formula, system, theory, remark, static dielectric constant perpendicular to c at fixed strain, ε_33^S (static)
wurtzite AlN with Gd on 16.7% of the cation sites, "stress-free, one quasi-random Al40Gd8N48 cell", HSE06, -, 9.27, 11.39
wurtzite GaN with Ge on 18.8% of the cation sites and compensating vacancies on 6.25% of the cation sites, "stress-free, one quasi-random Ga36Ge9N48 cell", HSE06, not checked against measurements, 9.41, 10.54
wz-AlN:B (8.33 at.% of cations) with B in unbroken [0001] columns, "relaxed lattice, Al44B4N48 simulation cell", r2SCAN, -, 8.15, 9.46
wurtzite ZnO, (0001) film at -3% biaxial strain, r2SCAN, not checked against measurements, 8.42, 9.05
wz-AlN with a cation-site Y concentration of 16.7%, "(0001) film, 0% epitaxial strain, one Al40Y8N48 SQS supercell", LDA, not checked against measurements, 9.48, 11.83
wz-GaN with a cation-site Sc concentration of 8.33%, "(0001) film, +2% epitaxial strain, one Ga44Sc4N48 SQS supercell", r2SCAN, not checked against measurements, 10.53, 11.65
"w-GaN:(Mg,O) with Mg substituting 8.33% of cations and O substituting 8.33% of anions", "fully relaxed, single Ga44Mg4N44O4 SQS", r2SCAN+rVV10, not checked against measurements, 9.38, 10.53
wurtzite GaN with Li on 4.17% of the cation sites and Nb on 4.17% of the cation sites, "stress-free, one quasi-random Ga44Li2Nb2N48 cell", LDA, not checked against measurements, 10.44, 11.90